Calculated properties

| Formula | Space group | Theory | Volume [Å³/atom] |
|---|---|---|---|
| RuCS | Pmn2_1 | PBE | 11.9 |